First-principles data

MoNbFeO6 (P42nm) | r2SCAN+U | mean atomic volume: 11 Å³/atom